compound; system; theory; remark; dNN(Zn–P) at q = 0 [Å]
zinc-blende GaP; Znᵢ center; HSE; the guest may have taken a host atom's site; 2.23